First-principles data

At the harmonic transition-state theory on rev-vdW-DF2 level, the reaction MoOI2* → MoOI* + I* on Mo(110) precovered with 10.7 O per nm² (1.12 nm² cell) (remark: this method missed its lab check on clean surfaces' barriers; the layer rearranges into a higher form than its reference, and a lower one may exist; an adsorbed state may be short-lived; the layer has a lower arrangement that the search missed; the barrier may be too high, as the path starts above the reactants' lowest state; no saddle, and the path may rise further) shows a log10 of the forward rate constant in s⁻¹ (200 °C) of -8.3, a log10 of the forward rate constant in s⁻¹ (300 °C) of -4.7 and a log10 of the forward rate constant in s⁻¹ (400 °C) of -2.2. According to harmonic transition-state theory on optB88-vdW//rev-vdW-DF2, the elementary step *EtCp + *O → *cyclo[C(CH2CH3)CCHCHCH] + *OH over Ru(10-15) (remark: the same calculation in rev-vdW-DF2 missed its lab check on barriers) has a log10 of the forward rate constant in s⁻¹ (200 °C, per site at unit coverages) of -2.0, a log10 of the forward rate constant in s⁻¹ (300 °C, per site at unit coverages) of 0.6, a log10 of the forward rate constant in s⁻¹ (400 °C, per site at unit coverages) of 2.5 and a log10 of the backward rate constant in s⁻¹ (300 °C, per site at unit coverages) of 2.2.